DFT results

At the DFT-PBEsol level, a Si<sub>P</sub> center (site 2 of 2) in rhombohedral Al<sub>7</sub>As<sub>3</sub>P<sub>2</sub>Sb<sub>2</sub> (R3m) (1 in 8) shows a substitution energy of 1.61 eV.

At the DFT-HSE06 level, monoclinic AlMg<sub>2</sub>NaSSe<sub>3</sub> (Cm) shows a formation energy of -1.32 eV/atom.

According to HSE03, tetragonal Ga<sub>2</sub>IrRuSr(100) surface (I-4m2) (10.6 Å film) has a work function of 3.91 eV.

According to DFT-PBEsol, orthorhombic CuGeTi (Pnma) has a calculated band gap of 0.00 eV.

According to HSE12s, thortveitite (scandium disilicate) (C2/m) has a calculated widest gap near the Fermi level of 6.951 eV and a calculated gap between filled and empty levels of 6.951 eV.

At the DFT-r2SCAN level, rhombohedral CaSb<sub>2</sub>Ti(11-20) surface (R3m) (8.1 Å film) shows a work function of 3.85 eV.

According to DFT-PBEsol, a neutral V<sub>Co</sub> center (12-fold site) in hexagonal Co<sub>6</sub>Si<sub>4</sub>Zr (P-6m2) (33-atom cell) has a density of states within about 0.4 eV of the Fermi level of 0.669 states/eV per atom.

According to DFT-r2SCAN, a Sn<sub>Bi</sub> center (4-fold site) in monoclinic Bi<sub>2</sub>LaPd (C2/m) (1 in 16) has a substitution energy of -0.18 eV.

According to HSE12, a sheet of orthorhombic GePdS<sub>3</sub> (Cmc2<sub>1</sub>) (1 layer) has a calculated smallest direct gap of 2.685 eV.

At the DFT-r2SCAN level, orthorhombic ordered Ga<sub>0.75</sub>Al<sub>0.25</sub>Sb (Amm2) shows a calculated widest gap near the Fermi level of 0.534 eV and a calculated gap between filled and empty levels of 0.534 eV.

At the r2SCAN-L level, tetragonal CaCoIrSi<sub>2</sub> (I-4m2) shows a calculated band gap of 0.00 eV.

According to DFT-r2SCAN, monoclinic Co<sub>3</sub>Fe<sub>2</sub>Ni<sub>4</sub>(001) surface (C2/m) (10.5 Å film) has a work function of 4.64 eV.

At the DFT-PBEsol level, cubic BiCeNi (F-43m) shows a largest spin moment on one atom of 0.731 μB.

At the DFT-r2SCAN level, monoclinic O<sub>6</sub>SbSr<sub>2</sub>Y(010) surface (P2<sub>1</sub>/c) (5.9 Å film) shows a surface energy of 1.31 J/m2.

According to DFT-r2SCAN, a (101) film of Ca<sub>3</sub>N<sub>6</sub>W<sub>2</sub> (about 8 Å thick (on the ordered crystal's own axes), with P for the outermost N) has an ionization energy of 5.25 eV.

According to MS-B86bl, an As<sub>Sb</sub> center in trigonal PtSb<sub>2</sub>Zr<sub>6</sub> (P31m) (1 in 12) (remark: doubtful: it includes the strain energy of another functional's geometry) has a substitution energy of -0.46 eV.